| compound | symmetry | method | result |
|---|---|---|---|
| SiMoO5 | C2/c | SevenNet-0 (machine-learned potential) | Hill shear modulus 37.18 GPa; E_VRH 93.35 GPa; highest Γ-point phonon frequency of the simulation cell 1065 cm-1; ν (Hill average) 0.255; isotropic aggregate V_P 5.564 km s⁻¹; S-wave velocity of the polycrystalline material 3.189 km s⁻¹ |
| OCl2 | I41/amd | G0W0+BSE | exciton binding energy (lowest direct state) 1.836 eV |